First-principles data

Q: What does r2SCAN+rVV10 give for the band of the antisymmetric deformation of CH3 bonded to O (6 modes per cell) at the reacting site after the step O-H* + Si(nPr)(OMe)3 → O-Si(OMe)3* + C3H8 on amorphous SiO2 with 4.1 OH per nm² (1.5 nm² cell) (remark: such values missed their lab check in r2SCAN+rVV10; one small patch, and a learned potential made the glass; the product may have lower forms)?
A: The harmonic freq. (intensity-weighted avg.) is 1489 cm⁻¹ and the harmonic wavenumber after deuteration (H → D) is 1074 cm⁻¹.

Q: What does DFT (PBEsol) give for the band of the Hf-O stretch of O bonded to Hf and Si (one mode per cell) at the reacting site after the step O-H* + SiMe3Cl → O-SiMe3* + HCl on hydroxylated m-HfO2(-111) with 2.3 terminal and 2.3 bridging OH groups per nm² (cell area 1.3 nm²) (remark: such values missed their lab check in r2SCAN+rVV10; the product may have lower forms; less sure, as it couples to atoms that were held)?
A: The vibrational frequency in the harmonic approximation is 410 cm⁻¹.

Q: What does r2SCAN meta-GGA give for a complex of Ga-site Sc and Be in an interstitial position (Sc_Ga–Be_i) in hexagonal gallium mononitride (charge +2, Cs symmetry, local vibrational mode: the 5th highest of 7, in a phonon gap) (remark: its lab check passed, but had no case like this)?
A: The vibrational frequency in the harmonic approximation is 493 cm⁻¹.

Task: estimate the rev-vdW-DF2 result for the band of the bend of NH bonded to two Si (mixed with the wag of NH2 bonded to Si; torsion of NH2 bonded to Si; the lower in wavenumber of 2 such; one mode per cell) at the reacting site after the step Mo(CO)6 → Mo(CO)5* + CO on β-Si3N4(0001) surface terminated with 6.0 NH2 and 6.0 NH per nm² (cell area 1.5 nm²) (remark: such values missed their lab check in r2SCAN+rVV10; the product may have lower forms; less sure, as it couples to atoms that were held).
Answer: vibrational frequency in the harmonic approximation 711 cm⁻¹

Task: estimate the r2SCAN+rVV10 result for a loss peak (mostly the bend of OH bonded to Hf and In) in the infrared difference spectrum (after less before, reacting groups only, field normal to the surface, 20 cm-1 line width) of the step O-H* + O-HfCl3* → (O)2HfCl2* + HCl (earlier: HfCl4 binds at O-H and loses Cl as HCl) on a-InGaZnO4 (6.9 OH/nm²) (cell area 1.2 nm²) (remark: such values missed their lab check in r2SCAN+rVV10; one small patch, and a learned potential made the glass; the product may have lower forms).
Answer: vibrational frequency in the harmonic approximation 1147 cm⁻¹